{"formula": "MoTiGe", "sg": "Pmmn", "xc": "PET-OMAD-S (machine-learned potential)", "Hill shear modulus [GPa]": 69.37, "VRH Young's modulus [GPa]": 182.6, "ν_VRH": 0.316, "isotropic aggregate VP [km s⁻¹]": 5.795, "vt (polycrystal) [km s⁻¹]": 3.003, "Debye characteristic temperature from elastic data [K]": 400.7}
{"formula": "In4N3P", "sg": "Cm", "xc": "PET-OMAD-S (machine-learned potential)", "Hill shear modulus [GPa]": 40.46, "VRH Young's modulus [GPa]": 107.5, "ν_VRH": 0.328, "empirically predicted hardness HV [GPa]": 6.110, "isotropic aggregate VP [km s⁻¹]": 5.037, "vt (polycrystal) [km s⁻¹]": 2.548}
{"formula": "NbVC", "sg": "P21/m", "xc": "PET-OMat-S (machine-learned potential)", "remark": "doubtful: the cell is unstable against strain in DFT", "Hill shear modulus [GPa]": 73.97, "VRH Young's modulus [GPa]": 197.7, "ν_VRH": 0.337, "isotropic aggregate VP [km s⁻¹]": 6.649, "vt (polycrystal) [km s⁻¹]": 3.300, "Debye characteristic temperature from elastic data [K]": 472.6}
{"formula": "Zr2WTa3", "sg": "R-3m", "xc": "PET-OMat-S (machine-learned potential)", "Hill shear modulus [GPa]": 42.25, "VRH Young's modulus [GPa]": 116.0, "C11 [GPa]": 200.3, "C12 [GPa]": 120.1, "C13 [GPa]": 122.6, "C33 [GPa]": 250.8}